First-principles data

## MoSi2 in I4/mmm, free-standing 2.94 nm thick (110) film, 13 atomic layers, with 5.6 H atoms/nm² adsorbed in an ordered layer on the top face, 300 K, current along [1-1-1]
RPBE on rescaled r2SCAN geometries results
remark: not checked against measurements
Sharvin conductance per unit width with E$_F$ shifted by -0.2 eV: 8.91 G₀/nm
Sharvin conductance per unit width with E$_F$ shifted by -0.1 eV: 7.92 G₀/nm
Sharvin conductance per unit width with E$_F$ shifted by +0.1 eV: 8.19 G₀/nm
Sharvin conductance per unit width with E$_F$ shifted by +0.2 eV: 8.07 G₀/nm

## hydroxylated anatase TiO2(001), with 4.7 terminal OH per nm², O atom (in C6H15O3Ti; bonded to C and Ti, and to Ti of the surface) of the adsorbed product of the step O-H* + Ti(OEt)4 → O-Ti(OEt)3* + EtOH, coverage 0.78 per nm²
r2SCAN ΔSCF on r2SCAN+rVV10 geometries results
remark: not checked against measurements; the real surface's full reconstruction is left out; the product may have lower forms
core-level O 1s binding-energy shift (relative to O bonded to C and Ti in gaseous Ti(OEt)4): 0.44 eV
initial-state part of the O 1s shift (relative to O bonded to C and Ti in gaseous Ti(OEt)4): 1.78 eV
final-state (screening) part of the O 1s shift (relative to O bonded to C and Ti in gaseous Ti(OEt)4): -1.34 eV